| formula | method | remark | Rh-C distance in the transition state (breaking bond) [Å] | C-O distance in the transition state (forming bond) [Å] | magnitude of the transition state's imaginary frequency (rigid slab) [cm-1] | net Bader charge on the adsorbate in the transition state [e] | zero-point correction to the forward barrier [eV] |
|---|---|---|---|---|---|---|---|
| reaction RhCp(CO)2* + O* → RhCp(CO)* + CO2* on Rh(211) | rev-vdW-DF2 | the saddle is only one stage's, and another may be higher; the barrier may be far too high, as the path may not begin at the reactant's lowest pose; DFT didn't follow the whole path | 2.90 | 1.82 | 418 | -1.08 | -0.07 |